{"compound": "PbAcCu2F8 (lead actinium copper fluoride)", "space_group": "I-4", "method": "r2SCAN+U", "ħω_p [eV]": 0.27, "vF,rms [×10⁵ m/s]": 0.19, "ρ·λ [×10⁻¹⁶ Ω m²]": 135, "minimum plasma energy ħω_p [eV]": 0.26, "ωp,max [eV]": 0.28, "ρ0λ along the best axis [×10⁻¹⁶ Ω m²]": 130}
{"compound": "Zn2GaAl4", "space_group": "R-3m", "method": "r2SCAN", "ħω_p [eV]": 10.35, "vF,rms [×10⁵ m/s]": 13.9, "ρ·λ [×10⁻¹⁶ Ω m²]": 6.69, "minimum plasma energy ħω_p [eV]": 10.20, "ωp,max [eV]": 10.64, "ρ0λ along the best axis [×10⁻¹⁶ Ω m²]": 6.68}
{"compound": "Na3GaNp3S8 (sodium gallium neptunium sulfide)", "space_group": "R-3m", "method": "r2SCAN", "ħω_p [eV]": 1.44, "vF,rms [×10⁵ m/s]": 3.57, "ρ·λ [×10⁻¹⁶ Ω m²]": 85.0, "minimum plasma energy ħω_p [eV]": 0.08, "ωp,max [eV]": 1.77, "ρ0λ along the best axis [×10⁻¹⁶ Ω m²]": 56.7}
{"compound": "intermetallic ZrTaCo", "space_group": "Fddd", "method": "r2SCAN", "ħω_p [eV]": 2.08, "vF,rms [×10⁵ m/s]": 1.92, "ρ·λ [×10⁻¹⁶ Ω m²]": 23.8, "minimum plasma energy ħω_p [eV]": 1.92, "ωp,max [eV]": 2.24, "ρ0λ along the best axis [×10⁻¹⁶ Ω m²]": 20.8}
{"compound": "LaZrP2", "space_group": "R-3m", "method": "r2SCAN", "ħω_p [eV]": 4.52, "vF,rms [×10⁵ m/s]": 6.68, "ρ·λ [×10⁻¹⁶ Ω m²]": 16.6, "minimum plasma energy ħω_p [eV]": 4.36, "ωp,max [eV]": 4.60, "ρ0λ along the best axis [×10⁻¹⁶ Ω m²]": 16.2}
{"compound": "intermetallic Sc2HfGa9", "space_group": "P4/mmm", "method": "r2SCAN", "ħω_p [eV]": 6.08, "vF,rms [×10⁵ m/s]": 8.34, "ρ·λ [×10⁻¹⁶ Ω m²]": 12.3, "minimum plasma energy ħω_p [eV]": 6.07, "ωp,max [eV]": 6.08, "ρ0λ along the best axis [×10⁻¹⁶ Ω m²]": 12.1}
{"compound": "intermetallic La5CoGa", "space_group": "C2/c", "method": "r2SCAN", "ħω_p [eV]": 1.98, "vF,rms [×10⁵ m/s]": 2.34, "ρ·λ [×10⁻¹⁶ Ω m²]": 31.3, "minimum plasma energy ħω_p [eV]": 1.61, "ωp,max [eV]": 2.16, "ρ0λ along the best axis [×10⁻¹⁶ Ω m²]": 27.6}
{"compound": "ZrPS", "space_group": "Immm", "method": "r2SCAN", "ħω_p [eV]": 1.75, "vF,rms [×10⁵ m/s]": 3.55, "ρ·λ [×10⁻¹⁶ Ω m²]": 62.9, "minimum plasma energy ħω_p [eV]": 0.81, "ωp,max [eV]": 2.77, "ρ0λ along the best axis [×10⁻¹⁶ Ω m²]": 27.0}
{"compound": "Sr2PdZn4Si3", "space_group": "P-4m2", "method": "r2SCAN", "ħω_p [eV]": 3.79, "vF,rms [×10⁵ m/s]": 5.44, "ρ·λ [×10⁻¹⁶ Ω m²]": 21.6, "minimum plasma energy ħω_p [eV]": 2.67, "ωp,max [eV]": 4.24, "ρ0λ along the best axis [×10⁻¹⁶ Ω m²]": 18.0}
{"compound": "Hf3Ni2Pd2As4 (hafnium nickel palladium arsenide)", "space_group": "Pm", "method": "r2SCAN", "ħω_p [eV]": 0.94, "vF,rms [×10⁵ m/s]": 2.53, "ρ·λ [×10⁻¹⁶ Ω m²]": 151, "minimum plasma energy ħω_p [eV]": 0.66, "ωp,max [eV]": 1.14, "ρ0λ along the best axis [×10⁻¹⁶ Ω m²]": 96.2}
{"compound": "SrLa3Pd8", "space_group": "R3m", "method": "r2SCAN", "ħω_p [eV]": 3.20, "vF,rms [×10⁵ m/s]": 4.19, "ρ·λ [×10⁻¹⁶ Ω m²]": 20.9, "minimum plasma energy ħω_p [eV]": 3.14, "ωp,max [eV]": 3.31, "ρ0λ along the best axis [×10⁻¹⁶ Ω m²]": 19.4}
{"compound": "intermetallic Mg13Ag2", "space_group": "P-1", "method": "r2SCAN", "ħω_p [eV]": 6.23, "vF,rms [×10⁵ m/s]": 9.72, "ρ·λ [×10⁻¹⁶ Ω m²]": 13.0, "minimum plasma energy ħω_p [eV]": 5.81, "ωp,max [eV]": 6.54, "ρ0λ along the best axis [×10⁻¹⁶ Ω m²]": 12.0}